Calculated properties

| crystal | case | theory | remark | result |
|---|---|---|---|---|
| Al(CH3)2Cl(ads) → Al(CH3)Cl(ads) + CH3(ads) on the Al-terminated (110) surface of Al3Ta at a N(CH3)2 precoverage of 3.6 nm⁻² | slab area 1.4 × 10⁻¹⁴ cm² per cell | harmonic transition-state theory on r2SCAN+rVV10//rev-vdW-DF2 | the same calculation in rev-vdW-DF2 missed its lab check on clean surfaces' barriers; the layer rearranges into a higher form than its reference, and a lower one may exist; may be too fast, as any rise to the separated fragments isn't counted | log10 of the forward rate constant in s⁻¹ (200 °C) 6.2; log10 of the forward rate constant in s⁻¹ (300 °C) 7.4; log10 of the forward rate constant in s⁻¹ (400 °C) 8.3; log10 of the reaction probability per collision from the gas (300 °C, if the layer doesn't block it) -4.3 |
| dissociation of one (CH3)3CN ligand from adsorbed Mo((CH3)3CN)2(N(CH3)2)2, giving Mo((CH3)3CN)(N(CH3)2)2* and (CH3)3CN*, on Mo(110) at a CH3 precoverage of 5.7 nm⁻² | slab area 1.75 × 10⁻¹⁴ cm² per cell | harmonic transition-state theory on r2SCAN+rVV10//rev-vdW-DF2 | the same calculation in rev-vdW-DF2 missed its lab check on clean surfaces' barriers; getting through the layer probably has a higher barrier; may be too fast, as any rise to the separated fragments isn't counted | log10 of the forward rate constant in s⁻¹ (200 °C) 1.1; log10 of the forward rate constant in s⁻¹ (300 °C) 2.0; log10 of the forward rate constant in s⁻¹ (400 °C) 2.6; log10 of the reaction probability per collision from the gas (300 °C, if the layer doesn't block it) -8.8 |
| reaction SiH3CH3* → CH3* + SiH3* on Ni/Si-terminated NiSi(111) precovered with 1.9 dmap per nm² | 1.54 nm² cell, dmap: 1-dimethylamino-2-propoxide | harmonic transition-state theory on RPBE//rev-vdW-DF2 | an adsorbed state may be short-lived; the layer has a lower arrangement that the search missed; a lower path, on which other bonds change too, may exist; the reactant is unbound in this method, so this means little | log10 of the forward rate constant in s⁻¹ (200 °C) -15.3; log10 of the forward rate constant in s⁻¹ (300 °C) -10.7; log10 of the forward rate constant in s⁻¹ (400 °C) -7.4 |
| the reaction Al(CH3)Cl2* → Al(CH3)Cl* + Cl* on Rh(100) | - | harmonic transition-state theory on r2SCAN+rVV10//rev-vdW-DF2 | the same calculation in rev-vdW-DF2 missed its lab check on barriers | log10 of the forward rate constant in s⁻¹ (200 °C) 11.9; log10 of the forward rate constant in s⁻¹ (300 °C) 12.0; log10 of the forward rate constant in s⁻¹ (400 °C) 12.1; log10 of the backward rate constant in s⁻¹ (300 °C, per site at unit coverages) 7.4; log10 of the reaction probability per collision from the gas (300 °C) 0.0 |
| AlClI(ads) → AlCl(ads) + I(ads) on Al-terminated NiAl(100) | - | harmonic transition-state theory on RPBE//rev-vdW-DF2 | the saddle is mainly another motion than the bond's breaking | log10 of the forward rate constant in s⁻¹ (200 °C) 12.1; log10 of the forward rate constant in s⁻¹ (300 °C) 12.1; log10 of the forward rate constant in s⁻¹ (400 °C) 12.1; log10 of the backward rate constant in s⁻¹ (300 °C, per site at unit coverages) 5.5 |
| reaction Cu(hfac)(vtms)* + H* → Cu(vtms)* + Hhfac* on Al/Cu-terminated θ-CuAl2(101) | Hhfac: hexafluoroacetylacetone (enol), hfac: hexafluoroacetylacetonate, vtms: vinyltrimethylsilane, SiC5H12 | harmonic transition-state theory on optB88-vdW//rev-vdW-DF2 | the same calculation in rev-vdW-DF2 missed its lab check on barriers; only an estimate, as no saddle converged | log10 of the forward rate constant in s⁻¹ (200 °C, per site at unit coverages) 4.9; log10 of the forward rate constant in s⁻¹ (300 °C, per site at unit coverages) 6.4; log10 of the forward rate constant in s⁻¹ (400 °C, per site at unit coverages) 7.5; log10 of the backward rate constant in s⁻¹ (300 °C, per site at unit coverages) 7.1 |
| SiF4* → SiF3* + F* on Si-terminated Mo3Si(110) with 14.8 F nm⁻² preadsorbed | slab area 1.35 × 10⁻¹⁴ cm² per cell | harmonic transition-state theory on r2SCAN+rVV10//rev-vdW-DF2 | the same calculation in rev-vdW-DF2 missed its lab check on clean surfaces' barriers; the surface itself rearranges; the layer rearranges into a lower form than its reference; the layer has a lower arrangement that the search missed; the barrier may be too high, as the path starts above the reactants' lowest state; counts from the reactant's rearranged layer; the top may be too high, as its layer is in a higher form than the reactant's; may include a further rebuilding of the surface | log10 of the forward rate constant in s⁻¹ (200 °C) -14.8; log10 of the forward rate constant in s⁻¹ (300 °C) -10.4; log10 of the forward rate constant in s⁻¹ (400 °C) -7.2 |
| reaction Ru(cymene)(chd)* → Ru(cyclo[CH2CHCHCHCHCH])(cymene)* + H* on Ru(10-15) precovered with 11.8 H per nm² | 1.69 nm² cell, chd: 1,3-cyclohexadiene, cymene: p-cymene | harmonic transition-state theory on optB88-vdW//rev-vdW-DF2 | the same calculation in rev-vdW-DF2 missed its lab check on clean surfaces' barriers; an adsorbate's ring lies on the surface, and has nearly left its metal; an adsorbed state may be short-lived; it may split as it lands; no saddle, as the path falls straight to the products; may be too fast, as any rise to the separated fragments isn't counted | log10 of the forward rate constant in s⁻¹ (200 °C) 11.7; log10 of the forward rate constant in s⁻¹ (300 °C) 11.8; log10 of the forward rate constant in s⁻¹ (400 °C) 11.9 |
| step Ir(acac)3* → Ir(CH3C(O)CC(CH3)O)(acac)2* + H* on the (211) face of iridium precovered by 2.2 Si atoms per nm² | 1.82 nm² cell, acac: acetylacetonate | harmonic transition-state theory on rev-vdW-DF2 | this method missed its lab check on clean surfaces' barriers; the barrier may be far too high, as the path may not begin at the reactant's lowest pose; may be too fast, as any rise to the separated fragments isn't counted | log10 of the forward rate constant in s⁻¹ (200 °C) 4.9; log10 of the forward rate constant in s⁻¹ (300 °C) 6.3; log10 of the forward rate constant in s⁻¹ (400 °C) 7.4; log10 of the reaction probability per collision from the gas (300 °C) 0.0 |
| reaction NiO(iPr-dad)* → Ni(iPr-dad)* + O* on Ni(111) | iPr-dad: 1,4-diisopropyl-1,4-diazabutadiene | harmonic transition-state theory on rev-vdW-DF2 | this method missed its lab check on barriers; the saddle has no imaginary mode on a rigid slab | log10 of the forward rate constant in s⁻¹ (200 °C) 8.0; log10 of the forward rate constant in s⁻¹ (300 °C) 8.9; log10 of the forward rate constant in s⁻¹ (400 °C) 9.5; log10 of the backward rate constant in s⁻¹ (300 °C, per site at unit coverages) 11.1 |
| reaction Mo((CH3)3CN)2(N(CH3)2)2* → Mo((CH3)3CN)2(N(CH3)2)* + N(CH3)2* on Si-terminated tetragonal MoSi2(112) precovered with 3.6 I per nm² | slab area 1.65 × 10⁻¹⁴ cm² per cell | harmonic transition-state theory on optB88-vdW//rev-vdW-DF2 | the same calculation in rev-vdW-DF2 missed its lab check on clean surfaces' barriers; no saddle was found on the path; may be too fast, as any rise to the separated fragments isn't counted | log10 of the forward rate constant in s⁻¹ (200 °C) 4.0; log10 of the forward rate constant in s⁻¹ (300 °C) 5.8; log10 of the forward rate constant in s⁻¹ (400 °C) 7.0 |
| the reaction Ni(tmeda)* → Ni(CH3N(CH2)CH2CH2N(CH3)CH3)* + H* on Al-terminated Ni2Al3(10-11) | tmeda: tetramethylethylenediamine | harmonic transition-state theory on optB88-vdW//rev-vdW-DF2 | the same calculation in rev-vdW-DF2 missed its lab check on barriers | log10 of the forward rate constant in s⁻¹ (200 °C) -0.7; log10 of the forward rate constant in s⁻¹ (300 °C) 1.6; log10 of the forward rate constant in s⁻¹ (400 °C) 3.3; log10 of the backward rate constant in s⁻¹ (300 °C, per site at unit coverages) -2.5 |
| elementary step Cu(CH3N(CH3)CH2C(CH3)O)* -> Cu* + CH3N(CH3)CH2C(CH3)O* over Al/Cu-terminated η2-CuAl(001), axis setting b < c < a | - | harmonic transition-state theory on rev-vdW-DF2 | this method missed its lab check on barriers; the saddle has no imaginary mode on a rigid slab | log10 of the forward rate constant in s⁻¹ (200 °C) 6.2; log10 of the forward rate constant in s⁻¹ (300 °C) 7.3; log10 of the forward rate constant in s⁻¹ (400 °C) 8.1; log10 of the backward rate constant in s⁻¹ (300 °C, per site at unit coverages) 6.7 |
| scission of surface-bound CH3CH2CCHCCHCH into surface-bound CHCHCCHC and C2H5 on the Co/Si termination of CoSi2(110) | - | harmonic transition-state theory on RPBE//rev-vdW-DF2 | - | log10 of the forward rate constant in s⁻¹ (200 °C) -2.6; log10 of the forward rate constant in s⁻¹ (300 °C) 0.1; log10 of the forward rate constant in s⁻¹ (400 °C) 2.0; log10 of the backward rate constant in s⁻¹ (300 °C, per site at unit coverages) 5.1 |
| reaction Ni(CH2CHCH2)(Cp)* → Ni(CH2CCH2)(Cp)* + H* on Ni-terminated δ-Ni2Si(100) (axes b < a < c) precovered with 22.9 Ni per nm² | slab area 1.05 × 10⁻¹⁴ cm² per cell | harmonic transition-state theory on rev-vdW-DF2 | this method missed its lab check on clean surfaces' barriers; an adsorbate's ring lies on the surface, and has nearly left its metal; an adsorbed state may be short-lived; the program warned about an electronic state; may be too fast, as any rise to the separated fragments isn't counted | log10 of the forward rate constant in s⁻¹ (200 °C) 3.0; log10 of the forward rate constant in s⁻¹ (300 °C) 4.8; log10 of the forward rate constant in s⁻¹ (400 °C) 6.0 |
| the reaction AlHI2* → AlHI* + I* on Al-terminated D023-ZrAl3(110) | - | harmonic transition-state theory on rev-vdW-DF2 | this method missed its lab check on barriers | log10 of the forward rate constant in s⁻¹ (200 °C) 10.7; log10 of the forward rate constant in s⁻¹ (300 °C) 11.0; log10 of the forward rate constant in s⁻¹ (400 °C) 11.2; log10 of the backward rate constant in s⁻¹ (300 °C, per site at unit coverages) 11.8; log10 of the reaction probability per collision from the gas (300 °C) 0.0 |
| the reaction SiH3N(CH3)2* → SiH2N(CH3)2* + H* on Co/Si-terminated CoSi(100) precovered with 3.4 CO per nm² | 1.17 nm² cell | harmonic transition-state theory on RPBE//rev-vdW-DF2 | an adsorbed state may be short-lived; it may split as it lands; may be too fast, as any rise to the separated fragments isn't counted | log10 of the forward rate constant in s⁻¹ (200 °C) 12.4; log10 of the forward rate constant in s⁻¹ (300 °C) 12.6; log10 of the forward rate constant in s⁻¹ (400 °C) 12.7 |
| reaction CH3C(CH2)CH2* → tmm* + H* on Al/Ru-terminated RuAl(110) | tmm: trimethylenemethane | harmonic transition-state theory on RPBE//rev-vdW-DF2 | a stray imaginary mode, so a lower structure may lie near | log10 of the forward rate constant in s⁻¹ (200 °C) 7.0; log10 of the forward rate constant in s⁻¹ (300 °C) 8.1; log10 of the forward rate constant in s⁻¹ (400 °C) 8.9; log10 of the backward rate constant in s⁻¹ (300 °C, per site at unit coverages) 7.7 |
| dissociation of adsorbed SiCl4 into SiCl3* and Cl* on Si-terminated TaSi2(10-12) bearing 6.5 CH3 per nm² | slab area 1.53 × 10⁻¹⁴ cm² per cell | harmonic transition-state theory on rev-vdW-DF2 | this method missed its lab check on clean surfaces' barriers; the surface itself rearranges; the barrier may be too low, as DFT didn't follow the whole path; may be too fast, as any rise to the separated fragments isn't counted | log10 of the forward rate constant in s⁻¹ (200 °C) 5.6; log10 of the forward rate constant in s⁻¹ (300 °C) 7.0; log10 of the forward rate constant in s⁻¹ (400 °C) 7.9; log10 of the reaction probability per collision from the gas (300 °C, if the layer doesn't block it) -6.0 |
| reaction Ti(N(CH3)2)2Cl2* + H* → Ti(N(CH3)2)Cl2* + HN(CH3)2* on Al-terminated γ-TiAl(110) precovered with 6.6 H per nm² | slab area 1.37 × 10⁻¹⁴ cm² per cell | harmonic transition-state theory on optB88-vdW//rev-vdW-DF2 | the same calculation in rev-vdW-DF2 missed its lab check on clean surfaces' barriers; the layer rearranges into a lower form than its reference; the layer has a lower arrangement that the search missed; the barrier may be too low, as DFT didn't follow the whole path; DFT didn't follow the whole path; may be too fast, as any rise to the separated fragments isn't counted | log10 of the forward rate constant in s⁻¹ (200 °C, per site at unit coverages) -6.7; log10 of the forward rate constant in s⁻¹ (300 °C, per site at unit coverages) -3.1; log10 of the forward rate constant in s⁻¹ (400 °C, per site at unit coverages) -0.6 |
| the reaction AlH3(N(CH3)3)* → AlH3* + N(CH3)3* on Al/Sc-terminated Al3Sc(111) precovered with 3.4 N(CH3)2 per nm² | 1.16 nm² cell | harmonic transition-state theory on optB88-vdW//rev-vdW-DF2 | the same calculation in rev-vdW-DF2 missed its lab check on clean surfaces' barriers; the layer rearranges into a higher form than its reference, and a lower one may exist; an adsorbed state may be short-lived; only an estimate, as no saddle converged; may be too fast, as any rise to the separated fragments isn't counted | log10 of the forward rate constant in s⁻¹ (200 °C) 9.4; log10 of the forward rate constant in s⁻¹ (300 °C) 10.1; log10 of the forward rate constant in s⁻¹ (400 °C) 10.6 |
| reaction SiHF* → SiF* + H* on Si-terminated ZrSi2(021) (axes c < a < b) | - | harmonic transition-state theory on rev-vdW-DF2 | this method missed its lab check on barriers; the barrier may be too low, as DFT didn't follow the whole path | log10 of the forward rate constant in s⁻¹ (200 °C) 11.9; log10 of the forward rate constant in s⁻¹ (300 °C) 12.1; log10 of the forward rate constant in s⁻¹ (400 °C) 12.2; log10 of the backward rate constant in s⁻¹ (300 °C, per site at unit coverages) 6.5 |
| splitting of Hf(CH3O)* into Hf* and CH3O* on Si-terminated HfSi(210), indexed with b < c < a | - | harmonic transition-state theory on optB88-vdW//rev-vdW-DF2 | the same calculation in rev-vdW-DF2 missed its lab check on barriers; the saddle has no imaginary mode on a rigid slab | log10 of the forward rate constant in s⁻¹ (200 °C) -2.5; log10 of the forward rate constant in s⁻¹ (300 °C) 0.2; log10 of the forward rate constant in s⁻¹ (400 °C) 2.1; log10 of the backward rate constant in s⁻¹ (300 °C, per site at unit coverages) 7.9 |
| scission of surface-bound Ti(CH3)Cl3 into surface-bound TiCl3 and CH3 on the Si/Ti termination of Ti5Si3(0001) | - | harmonic transition-state theory on rev-vdW-DF2 | this method missed its lab check on barriers; the program warned about an electronic state; a stray imaginary mode, so a lower structure may lie near; it probably has a faster way to split | log10 of the forward rate constant in s⁻¹ (200 °C) 11.5; log10 of the forward rate constant in s⁻¹ (300 °C) 11.8; log10 of the forward rate constant in s⁻¹ (400 °C) 12.0; log10 of the backward rate constant in s⁻¹ (300 °C, per site at unit coverages) -5.4 |